Simulation summary

monoclinic ZrO2 (P21/c), Al on Zr's site next to a vacancy of O, charge 0, spin 1/2, on the O site with 3 Zr at a mean 2.09 Å, about C1 symmetry, nucleus: Zr with 7 O at 2.07 to 2.29 Å, 3.4 Å from the atom with the most spin; PBEsol on HSE06 geometries (remark: hardly checked against measurements for such a metal; the orbital term is left out, and may be large; the isotropic part lacks core polarization); b(⁹¹Zr) (axial hf coupling, A∥ = a + 2b): 0.46 MHz
HfZrO4 (Pc), Al on Hf's site next to interstitial H, polar orthorhombic phase, Hf and Zr in alternate (001) planes, charge -1, spin 1/2, about C1 symmetry, nucleus: Zr with 7 O at 2.06 to 2.48 Å, with the most spin; HSE06 (remark: hardly checked against measurements for such a metal; this charge is never the stable one; the orbital term is left out, and may be large; the isotropic part lacks core polarization); b(⁹¹Zr) (axial hf coupling, A∥ = a + 2b): -17.5 MHz